Within r2SCAN, an O vacancy (charge +1; the missing O was bonded to 1 In and 3 Ga; nearest metals Ga at 1.6 Å, Ga at 1.8 Å, Ga at 2.3 Å, In at 2.4 Å and Ga at 3.2 Å) in amorphous In-Ga-Zn oxide (In:Ga:Zn = 1:3:2) (remark: not checked against measurements; a learned potential made the glass; this form is never the stable one in HSE06) is found to have an In, Ga and H hyperfine-induced ESR width (SD of the full spectrum about its centre) of 37.2 mT, an RMS field spread σ_B of the whole In, Ga and H EPR hyperfine pattern about its center of gravity (largest single-nucleus contribution excluded) of 25.4 mT and a spin participation number divided by the number of atoms in the cell (N ≈ 170) of 0.055. Within HSE06 on r²SCAN geometries, an O vacancy (charge +1; the missing O was bonded to 3 Ga; nearest metals Ga at 1.7 Å, Ga at 2.1 Å, Ga at 2.4 Å, Ga at 2.6 Å and Ga at 3.3 Å) in Ga2O3 (amorphous) (remark: not checked against measurements; a learned potential made the glass; this form is never the stable one in HSE06) is found to have an In, Ga and H hyperfine-induced ESR width (SD of the full spectrum about its centre) of 117.8 mT, an RMS field spread σ_B of the whole In, Ga and H EPR hyperfine pattern about its center of gravity (largest single-nucleus contribution excluded) of 5.6 mT and a spin participation number divided by the number of atoms in the cell (N ≈ 180) of 0.023.